Computed values

Na3Li5S4 (space group Pm) was studied in DFT-PBEsol, where its θ<sub>D</sub> from elastic constants equals 362.5 K. the yttrium titanium nitride YTiN<sub>2</sub> (space group No. 166) was studied in DFT-HSE06, where its θ<sub>D</sub> from elastic constants equals 765.2 K. Within DFT-PBEsol, the barium strontium aluminum oxide BaSrAl<sub>4</sub>O<sub>8</sub> (space group No. 1) is found to have a θ<sub>D</sub> from elastic constants of 448.9 K. In<sub>2</sub>Ga<sub>2</sub>As<sub>3</sub>Sb (space group No. 38) was studied in DFT-HSE06, where its θ<sub>D</sub> from elastic constants equals 272.1 K. Within HSE12s+SOC, BaPdZn2 (space group R-3m) is found to have a θ<sub>D</sub> from elastic constants of 173.1 K. NiSiP<sub>2</sub> (space group No. 115) was studied in DFT-PBEsol, where its θ<sub>D</sub> from elastic constants equals 434.3 K. Within PET-OMat-S (machine-learned potential), SnPb<sub>3</sub>S<sub>3</sub>Se (space group No. 47) is found to have a θ<sub>D</sub> from elastic constants of 208.1 K. KTlCu2Cl4 (space group I222) was studied in DFT-HSE06 (remark: doubtful), where its θ<sub>D</sub> from elastic constants equals 131.7 K.